Calculated properties

r2SCAN+rVV10 run on bromine-modified Y₂O₃(111) (bixbyite, bare starting surface, 6.2 substitutions/nm², each replacing one O with 2 Br), 1.94 nm² surface cell (remark: a rebuilt layer, which a real surface needn't reach; from a provisional projection) finished: arithmetic mean of the Br-Y ICOHP over added Br atoms bonded to 3 Y = -2.41 eV, ⟨ICOBI⟩(Br–Y), added Br, CN_Y = 3 = 0.39